Simulation summary

r²SCAN+rVV10 shifted to the HSE06 gap predicts that Ba2Sb4SiS10 (P42/mbc) has an ordinary index n_o at 589 nm (E ⊥ c) of 2.92 and an index of refraction for c-polarized light (589 nm) of 3.07.